| Formula | Symmetry | Case | Functional | Remark | Result | measured |
|---|---|---|---|---|---|---|
| ordered In0.75Ga0.25Se0.75S0.25 | No. 156 | - | PBE+D3(BJ) | - | cell length a 3.924 Å; c-axis length 16.45 Å | - |
| gallium antimonide (GaSb) | No. 119 | (1 0 0)-oriented surface, 13.6 Å thin film | r²SCAN+D3(BJ) | - | workfunction 4.29 eV | GaSb (F-43m): work function 4 eV (single crystal, (100) face, p-type) |
| IrCu2Al3 | No. 65 | (0 1 0)-oriented surface, 12.5 Å thin film | DFT (PBEsol) | - | DOS near EF (about ±0.2 eV) 0.301 states/eV per atom | - |
| ordered Mg0.5Zn0.5O | No. 156 | neutral V_Zn center, +2% biaxial (0001) strain, 36-atom supercell, elemental reference states | PET-OMat-S (machine-learned potential) | - | formation energy E_f 5.51 eV | - |
| In4NPAs2 | No. 8 | - | DFT (PBE) | doubtful | θD^el 253.0 K | - |
| CoNi3Si4 | No. 11 | (0 0 1)-oriented surface, 7.7 Å thin film | vdW-DF-cx | - | DOS near EF (about ±0.2 eV) 0.455 states/eV per atom | - |
| InGaTe2 | Pm | sheet, 1 layer | PBE+D3 | - | electron affinity (EA) 3.90 eV | - |
| barium disilicide (BaSi2) | No. 191 | (11-20)-oriented surface, 16.4 Å thin film | DFT (r2SCAN) | - | DOS near EF (about ±0.2 eV) 0.395 states/eV per atom | - |
| rutile vanadium dioxide | - | (1 0 0)-oriented surface, 4.5 Å thin film | DFT (PBE) | - | DOS near EF (about ±0.2 eV) 0.379 states/eV per atom; spin polarisation near the Fermi level 99.82 %; maximum site-projected spin moment 1.028 μ_B | - |
| silver indium telluride (AgInTe2) | No. 122 | (1 1 0)-oriented surface, 4.5 Å thin film | DFT (PBE) | - | theoretical lowest direct bandgap 1.663 eV | bulk AgInTe2 (I-42d): smallest direct gap 1.12 eV (300 K, absorption) |
| ordered PbBiFeZr0.5Ti0.5O6 | No. 5 | - | BLYP | not the ground state | electron effective mass m* 1.80 m0 | - |
| ordered Ga0.5Al0.5Sb | No. 8 | (0 1 0)-oriented surface, 11.2 Å thin film | DFT (PBE) | - | DOS near EF (about ±0.2 eV) 0.297 states/eV per atom | - |
| ZrTaCN | P3m1 | - | DFT (PBE) | - | cell length a 3.142 Å; c-axis length 5.473 Å | - |
| Ta2CN | No. 156 | O_N center, biaxial ε∥ = -3% on (0001), 11.1% O | DFT (LDA) | - | DOS near EF (about ±0.4 eV) 0.497 states/eV per atom | - |
| Al2NP | P3m1 | Si substituting for N (site 1 of 3), 1 in 9 | SevenNet-l3i5 (machine-learned potential) | - | substitution energy E_sub 3.13 eV | - |
| ordered GaSe0.5S0.5 | No. 160 | 2D sheet, N = 3 layers | HSE06@PBE | - | theoretical electronic band gap 1.99 eV | - |
| FeB-type titanium monosilicide | - | (0 0 1)-oriented surface, 9.9 Å thin film | DFT (PBE) | doubtful: it includes the strain energy of another functional's geometry | γ_surf 2.41 J m⁻² | - |
| ordered SiSe0.5S1.5 | No. 8 | - | DFT (LDA) | - | mean atomic volume 23.6 A^3/atom | - |
| MgGeNSb | P3m1 | neutral Ge vacancy, 36-atom cell | DFT (LDA) | doubtful | DOS near EF (about ±0.4 eV) 0.207 states/eV per atom | - |
| Sc2GaN3 | No. 139 | - | DFT (PBEsol) | - | formation energy -1.41 eV atom⁻¹ | - |
| HfPdSi | Pnma | Sn substituting for Si, 1 in 8 | DFT (PBEsol) | - | cell length a 6.568 Å; unit-cell parameter b 3.892 Å; c-axis length 7.576 Å; mean dopant-site bond length (CN = 9) 2.757 Å; change in average atomic volume 2.590 % | - |
| ordered ZrSe0.5Te1.5 | No. 156 | Nb_Zr center (next to 6 Te), Nb doping level: 25% | PBE+D3(BJ) | - | cell length a 3.760 Å; c-axis length 13.27 Å; mean dopant-site bond length (CN = 6) 2.810 Å; change in average atomic volume -3.669 % | - |
| AgCuSn | I4/mmm | (100) surface, 8.2 Å film | DFT (LDA) | doubtful: it includes the strain energy of another functional's geometry | γ_surf 1.27 J m⁻² | - |
| ordered Ba0.75Sr0.25SiN2 | No. 8 | - | PET-MAD-S 1.6 (machine-learned potential) | - | Hill-averaged shear modulus GH 34.40 GPa; Young's modulus E in the Hill approximation 92.58 GPa; frequency of the highest optical mode at Γ in the computed cell 1082 1/cm; BaSiN2–SrSiN2 mixing energy (Cmce endmembers as reference) 8.482 meV/atom; Hill-averaged Poisson ratio 0.346; polycrystalline longitudinal sound velocity 5.380 km s⁻¹ | - |
| In3PAsSb | Imm2 | (100) surface, 8.9 Å film | DFT (PBE) | - | IP 4.70 eV | - |
| ordered Ta0.2Nb0.8N | No. 187 | - | r²SCAN+SOC | - | DOS near EF (about ±0.4 eV) 0.112 states/eV per atom | - |
| Na2HF | No. 123 | - | r²SCAN+D3(BJ) | - | mean atomic volume 12.5 A^3/atom | - |
| AgBi2S3Br | No. 11 | - | rSCAN | doubtful: it includes the strain energy of another functional's geometry | formation energy -0.47 eV atom⁻¹ | - |
| NaGaSe2 | No. 140 | - | MS2 | doubtful: it includes the strain energy of another functional's geometry | formation energy -0.89 eV atom⁻¹ | - |
| Ti4Ni4SnGeSi2 | Pm | - | DFT (PBE) | - | mean atomic volume 14.4 A^3/atom | - |
| ZrHfTiGeO8 | Pm | - | SCAN | doubtful: it includes the strain energy of another functional's geometry | ZrTi2GeO8–ZrHf2GeO8 mixing energy (Pm endmembers as reference) 7.774 meV/atom | - |
| TiBi2AlO6 | R-3 | (11-20) surface, 8.3 Å film | DFT (PBEsol) | - | γ_surf 0.83 J m⁻² | - |